crystal  space group  case  theory  ionization energy [eV]
(110) γ-CuCl surface  -  film thickness 11.2 Å  r²SCAN+D3(BJ)  5.56
PbSn4Se5  I4/mmm  (110) surface, 12.0 Å film  HSE03  4.29
(112̄0) Sn₂CGe surface  P3m1, no. 156  film thickness 3.9 Å  DFT-LDA  4.56
(010) ordered Ga₀.₅Al₁.₅S₃ surface  Cm, no. 8  film thickness 5.4 Å  r2SCAN meta-GGA  6.21